HLE17 run on monoclinic MoTaAs3 in C2/m, monoclinic finished: DOS within ~0.4 eV of E_F = 0.503 states/eV per atom
HSEsol run on tetragonal NbIr8 in I4/mmm, tetragonal, neutral missing iridium atom (next to 10 Ir and 2 Nb), 27-atom cell finished: DOS within ~0.4 eV of E_F = 0.718 states/eV per atom
DFT (r2SCAN) run on Nb3Ru4In in R-3m, Sc substituting for Nb (8-fold site), 1 in 12 finished: DOS within ~0.4 eV of E_F = 0.864 states/eV per atom
DFT (r2SCAN) run on tetragonal Ge in I4/mmm, tetragonal finished: DOS within ~0.4 eV of E_F = 0.432 states/eV per atom
DFT (r2SCAN) run on cubic Fe5Co3 in Im-3m, cubic finished: DOS within ~0.4 eV of E_F = 0.320 states/eV per atom, near-E_F spin polarization = -18.09 %, largest local spin magnetic moment μ_spin = 2.956 μ_B, orbital magnetic moment of the most magnetic element = 0.051 μ_B
TM run on trigonal CaPtGe in P31m, trigonal, neutral missing platinum atom (next to 3 Ca and 6 Ge), 27-atom cell finished: DOS within ~0.4 eV of E_F = 0.539 states/eV per atom
hybrid DFT (HSE06) run on TiAu2Sn in P4/mmm, neutral Sn-on-Au antisite, 32-atom cell finished: DOS within ~0.4 eV of E_F = 0.487 states/eV per atom
DFT (PBEsol) run on hexagonal Zr5Pb3 in P6_3/mcm, hexagonal, substitutional tin on the lead site, 1 in 12 finished: DOS within ~0.4 eV of E_F = 0.706 states/eV per atom
rev-vdW-DF2 run on trigonal ordered Ta0.5Nb0.5WSe4 in P3m1, trigonal, neutral missing tungsten atom (site 1 of 2), 36-atom cell finished: DOS within ~0.4 eV of E_F = 0.612 states/eV per atom
DFT (LDA) run on Si3GeSn2 in P3m1, neutral Si-on-Sn antisite (site 4 of 4), 36-atom cell finished: DOS within ~0.4 eV of E_F = 0.182 states/eV per atom
hybrid DFT (HSE06) run on ScZrAl in I4mm finished: DOS within ~0.4 eV of E_F = 0.546 states/eV per atom
DFT (r2SCAN) run on monoclinic Ru2NiAgAl6 in C2, monoclinic, substitutional mercury on the aluminum site (site 4 of 6), 1 in 18 finished: DOS within ~0.4 eV of E_F = 0.229 states/eV per atom
DFT (r2SCAN) run on rhombohedral La3Ru2 in R-3c, rhombohedral finished: DOS within ~0.4 eV of E_F = 0.598 states/eV per atom
AM05 run on orthorhombic Sc2CoAs in Amm2, orthorhombic, substitutional phosphorus on the arsenic site, 1 in 6 finished: DOS within ~0.4 eV of E_F = 0.766 states/eV per atom
vdW-DF-cx run on L21 NbRu2Al finished: DOS within ~0.4 eV of E_F = 0.126 states/eV per atom
rMS-RPBEl run on rhombohedral Sc4IrNi2Zn in R-3m, rhombohedral, neutral missing zinc atom, 32-atom cell finished: DOS within ~0.4 eV of E_F = 0.613 states/eV per atom
vdW-DF2 run on LaScAgGa in F-43m finished: DOS within ~0.4 eV of E_F = 1.001 states/eV per atom
r2SCAN+D3(BJ) run on rhombohedral CaScAu4Al2 in R-3m, rhombohedral, substitutional gallium on the aluminum site, 1 in 8 finished: DOS within ~0.4 eV of E_F = 0.373 states/eV per atom
hybrid DFT (HSE06) run on Zr6MnSi2 in P-62m, Bi substituting for Si, 25% Bi finished: DOS within ~0.4 eV of E_F = 0.797 states/eV per atom
MS0 run on LaScZn4 in F-43m, neutral Zn-on-Sc antisite, 24-atom cell finished: DOS within ~0.4 eV of E_F = 0.587 states/eV per atom
SCAN run on CuAl5 in P-3m1, Au substituting for Cu, 1 in 4 finished: DOS within ~0.4 eV of E_F = 0.385 states/eV per atom
hybrid DFT (HSE06) run on rhombohedral Ir2CoPt in R3m, rhombohedral, neutral missing iridium atom (next to 9 Ir and 3 Pt), 36-atom cell finished: DOS within ~0.4 eV of E_F = 0.598 states/eV per atom
DFT (r2SCAN) run on triclinic La3NiCu3 in P-1, triclinic, substitutional iron on the copper site (next to 2 Cu), 1 in 12 finished: DOS within ~0.4 eV of E_F = 0.728 states/eV per atom
rev-vdW-DF2 run on tetragonal ordered SrAu2Ga1.5Al0.5 in P-4m2, tetragonal, neutral missing gallium atom (5-fold site), 30-atom cell finished: DOS within ~0.4 eV of E_F = 0.451 states/eV per atom
DFT (r2SCAN) run on hexagonal Si3C in P-6m2, hexagonal, substitutional nitrogen on the carbon site, 1 in 8 (remark: doubtful) finished: DOS within ~0.4 eV of E_F = 0.154 states/eV per atom
hybrid DFT (HSE06) run on tetragonal Y7TaIr6Au2 in I4/mmm, tetragonal, middle pair finished: DOS within ~0.4 eV of E_F = 0.470 states/eV per atom
DFT (r2SCAN) run on monoclinic Ir3PtGe4 in Pm, monoclinic, neutral native germanium interstitial, 32-atom cell finished: DOS within ~0.4 eV of E_F = 0.178 states/eV per atom
hybrid DFT (HSE06) run on YUBi2 in P4/mmm finished: DOS within ~0.4 eV of E_F = 0.540 states/eV per atom, near-E_F spin polarization = 68.29 %, largest local spin magnetic moment μ_spin = 2.541 μ_B
OFR2 run on trigonal Hf2TaS4Se2 in P3m1, trigonal, substitutional yttrium on the tantalum site, 1 in 4 finished: DOS within ~0.4 eV of E_F = 0.217 states/eV per atom
HISS run on LaFeSi3 in I4mm, neutral La vacancy, 25-atom cell (remark: doubtful: the average over energy may be far from the value at the Fermi level itself, and can even change the other way) finished: DOS within ~0.4 eV of E_F = 0.339 states/eV per atom
DFT (r2SCAN) run on orthorhombic Mo12Ir2PtAl in Pmm2, orthorhombic, neutral antisite iridium on the molybdenum sublattice (next to 3 Ir, 10 Mo and 1 Pt), 32-atom cell finished: DOS within ~0.4 eV of E_F = 0.799 states/eV per atom
HSE12s run on tetragonal Ba2CuGa3Ge4 in P-4m2, tetragonal, neutral native germanium interstitial, 30-atom cell finished: DOS within ~0.4 eV of E_F = 0.247 states/eV per atom